Simulation summary

compound; system; functional; remark; result
β-Si3N4(0001) with NH2 at 6.0 × 10¹⁴ cm⁻² and NH at 6.0 × 10¹⁴ cm⁻²; "reaction N-H* + N-Si(NH2)3* → (N)2Si(NH2)2* + NH3 (condensation; following N-H* + SiCl4 → N-SiCl3* + HCl and then N-SiCl3* + NH3 → N-SiCl2(NH2)* + HCl and then N-SiCl2(NH2)* + NH3 → N-SiCl(NH2)2* + HCl and then N-SiCl(NH2)2* + NH3 → N-Si(NH2)3* + HCl; the grafted Si is bonded to one NH of the surface), cell area 1.50 nm²"; HSE06-D3(BJ)//r2SCAN+rVV10; "not checked against measurements; a higher saddle may lie on the way; the by-product is still bonded"; reverse activation barrier Ea,r with respect to the adsorbed products 0.41 eV
silicon dangling-bond defect with one germanium, one oxygen and one silicon neighbor close to the interface of SiO2 on Si0.5Ge0.5(001) strained to the silicon lattice constant; 0.7 Å into the Si0.5Ge0.5 from interface 2, total charge 0, reaction: Si-H + H′2 → Si-H′ + HH′; RPBE; "one path at one site in one model; the products have a lower arrangement; the same calculation in HSE06 missed its lab check"; Ea,rev 1.39 eV
bare Pt(111); reaction RuCp2 → Ru(C5H5)* + C5H5* (dissociative adsorption), 1.07 nm² cell; RPBE//r2SCAN+rVV10; "r2SCAN+rVV10 missed its lab check on barriers; a higher saddle may lie on the way; its electronic state is in doubt; the saddle covers only a later part of the step; the saddle covers only part of the step"; Ea,rev 0.91 eV
amorphous Ta2O5 with 4.7 OH per nm²; "reaction O-Zr(NEtMe)3* + H2O → O-Zr(NEtMe)2(OH)* + HNEtMe (co-reactant's ligand exchange; following O-H* + Zr(NEtMe)4 → O-Zr(NEtMe)3* + HNEtMe; the grafted Zr is bonded to one O and one OH of the surface), 1.27 nm² cell"; rev-vdW-DF2//r2SCAN+rVV10; "r2SCAN+rVV10 missed its lab check on barriers; a barrierless path may exist; a higher saddle may lie on the way; a lower path may exist; one patch of a glass that a learned potential made; other bonds change too; the saddle covers only a later part of the step; the saddle covers only part of the step"; Eb,rev referenced to the adsorbed products 0.11 eV
hydroxylated α-Al2O3(0001), with 15.3 bridging OH per nm²; reaction O-H* + MnCp2 → O-Mn(C5H5)* + CpH (first ligand exchange), 1.37 nm² cell; RPBE//r2SCAN+rVV10; "r2SCAN+rVV10 missed its lab check on barriers; a higher saddle may lie on the way; a spin crossing wasn't calculated; the saddle covers only a later part of the step; the saddle covers only part of the step"; Eb,rev referenced to the adsorbed products 0.31 eV
an As dangling bond (backed by one As, one Ga and one In) near the interface of Al2O3 on As-terminated In0.5Ga0.5As(001); 1.3 Å into the In0.5Ga0.5As from interface 1, the upper As-terminated (001) face of In0.5Ga0.5As against Al2O3, total charge -1, reaction: As-H + H in a bond of the channel → bare As + H2; HISS; "one path at one site in one model; an end point may not be fully relaxed; may include a change elsewhere in the stack; the products have a lower arrangement; not checked against measurements"; Ea,rev 0.55 eV
−1.5% in-plane-strained GaN(10-10) with no spectator adsorbates; "reaction NH3(g) + CH3* → NH2* + CH4(g) (exchange with a surface group; the molecule's H atom bonds to the surface group's C atom, and the rest of the molecule stays on the surface) at a surface Ga atom, H adsorbed on a neighbouring N atom, 1.28 nm² slab cell"; ωB97M-V//r2SCAN+rVV10; "not checked against measurements; a higher saddle may lie on the way; the barrier may be largely the molecule's release from another site; the saddle covers only a later part of the step; the saddle covers only part of the step"; Eb,rev referenced to the adsorbed products 0.73 eV
Ge(110) with a single fluorine atom chemisorbed on each first-layer germanium atom; "etch step (*Ge)GeF3 + *Ge-F → *Ge + *Ge + GeF4(g) (GeF4 leaving, with a neighbour's F; once the site has reacted with 2 F2), cell area 1.36 nm²"; HSE06-D3(BJ)//r2SCAN+rVV10; "r2SCAN+rVV10 missed its lab check on barriers; may include the relief of strain in an etched pit; other bonds change too"; reverse activation barrier with respect to the adsorbed final state 0.29 eV
F/α-cristobalite SiO2(101) at a coverage of 4.9 nm⁻²; "etch step (*O)2SiF2 + HF(g) + NH3(g) → (*O)SiF3 + *OH + NH3(g) (HF breaking the Si-O back bond, with NH3 as the proton's relay; once the site has reacted with 1 HF), cell area 1.63 nm²"; rev-vdW-DF2//r2SCAN+rVV10; "r2SCAN+rVV10 missed its lab check on barriers; a barrierless path may exist; a higher saddle may lie on the way; the saddle covers only a later part of the step; the saddle covers only part of the step"; reverse activation barrier with respect to the adsorbed final state 0.11 eV
H-covered AlN(0001) surface; "reaction N2H4(g) + H* → N2H3* + H2(g) (exchange with a surface group; the molecule's H atom bonds to the surface group's H atom, and the rest of the molecule stays on the surface) at a surface Al atom, three in four outer atoms covered by H, A = 1.00 nm²"; r2SCAN+rVV10; "not checked against measurements; other bonds change too"; reverse activation barrier Ea,r with respect to the adsorbed products 0.61 eV
clean InP(110) surface; "etch step *PH2 + *PH → *P + PH3(g) (PH3 forming from PH2 and a neighbouring PH; once the site has reacted with 3 HCl), 1.47 nm² supercell"; rev-vdW-DF2//r2SCAN+rVV10; "not checked against measurements; a higher saddle may lie on the way; the initial surface may have a lower form; the reference surface relaxed to a lower form; the saddle covers only a later part of the step; the saddle covers only part of the step"; reverse barrier height referenced to the adsorbed products 0.25 eV
bare (-111) surface of monoclinic HfO2; reaction Hf(NEtMe)4 → Hf(NEtMe)3* + NEtMe* (dissociative adsorption), 1.31 nm² supercell; ωB97M-V//r2SCAN+rVV10; "r2SCAN+rVV10 missed its lab check on barriers; a higher saddle may lie on the way; a lower path may exist; crowded by its periodic images; the saddle covers only a later part of the step; the saddle covers only part of the step"; Ea,rev 0.56 eV